compound; space group; case; method; remark; result
tetragonal NaIn3P2Te2; No. 115; -; PBEsol; -; average volume per atom 30.8 Å³/atom
Ba4SiI4; C2/m; -; LDA; doubtful: it includes the strain energy of another functional's geometry; enthalpy of formation -1.73 eV/atom
rhombohedral WSSe; No. 160; -; optB88-vdW; -; average volume per atom 19.8 Å³/atom
monoclinic Sn4Se5S3; No. 6; -; rVV10; -; "polycrystalline shear modulus in the Voigt-Reuss-Hill approximation 17.81 GPa; Young's modulus (Voigt–Reuss–Hill average) 45.38 GPa; Hill-averaged Poisson ratio 0.274"
Nb4GeC3; P63/mmc; -; PET-OMAD-S (machine-learned potential); -; enthalpy of formation -0.64 eV/atom
orthorhombic HfZr2PtAu2Al3; No. 38; -4.5% (001) biaxial strain, out-of-plane dimension fixed; r²SCAN; -; "D(E) averaged from about 0.2 eV below to about 0.2 eV above E_F 0.316 states/eV per atom; energy relative to the unstrained structure 94.46 meV/atom; direction-averaged in-plane stress σ_ip (positive for tension) -20.62 GPa"
orthorhombic MgCdO2; No. 59; -; r²SCAN; -; enthalpy of formation -2.08 eV/atom
triclinic C3Se8; No. 2; -; rev-vdW-DF2; -; average volume per atom 23.2 Å³/atom
monoclinic IrCo4; No. 12; -2.4% strain along the [100] axis, no transverse cell relaxation; PBEsol; -; "D(E) averaged from about 0.2 eV below to about 0.2 eV above E_F 1.500 states/eV per atom; spin polarisation near the Fermi level -13.24 %; highest spin magnetic moment among all atomic sites 1.417 μ_B; energy relative to the unstrained structure 9.290 meV/atom; longitudinal stress in uniaxial tension (+) or compression (−) -11.16 GPa"
Mg3Sc2O6; R3m; -; HSE06; -; enthalpy of formation -3.16 eV/atom
monoclinic Mo2SSe3; No. 8; -; PET-OMat-S (machine-learned potential); doubtful: it includes the strain energy of another functional's geometry; energy relative to the ordered Pm structure 12.20 meV/atom
trigonal VMo2; No. 164; -; PET-OMat-S (machine-learned potential); -; average volume per atom 15.0 Å³/atom
Zr3Pt2NiGe3; P3m1; +1% biaxial strain in the (11-20) plane, other dimensions held; PET-OMAD-S (machine-learned potential); -; "energy relative to the unstrained structure 3.716 meV/atom; direction-averaged in-plane stress σ_ip (positive for tension) 3.180 GPa"
SrPd2GaAl; I-4m2; -; TM; -; D(E) averaged from about 0.2 eV below to about 0.2 eV above E_F 0.501 states/eV per atom
monoclinic Mg2Cd5STe6; No. 8; uniaxial [010] strain of -1%; r²SCAN; -; "lattice parameter a 32.52 Å; length of lattice vector b 4.507 Å; c lattice constant 6.434 Å; calculated density 5.057 g cm⁻³; mean nearest-neighbour (NN) spacing 2.723 Å; min. Cd–1NN distance 2.579 Å"
Pd6Cu2B; Fm-3m; on the lattice of Pd6Ag2B; HSEsol; -; D(E) averaged from about 0.2 eV below to about 0.2 eV above E_F 0.263 states/eV per atom